DFT results

crystal & symmetry & theory & remark & result \\
\hline
ordered Cs0.5Na0.5AgCl2 & I222 & hybrid DFT (HSE06) & - & theoretical direct band gap 4.17 eV; theoretical electronic band gap E$_g$ with SOC included 3.24 eV \\
CrTlCs$_2$Br$_6$ & Fm$\bar{3}$m & r2SCAN+U+rVV10 & - & conduction-band effective mass 5.50 m_e \\
Pt$_2$Pd$_4$La$_2$B & I4/mmm & DFT (r2SCAN) & elastically unstable & volumetric mass density 11.6 g/cc \\
PdLa$_6$Se$_5$ & C2/m & r2SCAN+rVV10 & - & CIE L* 52; CIELAB a* 10; b* coordinate in CIELAB colour space -8; CIE 1976 a,b chroma 13 \\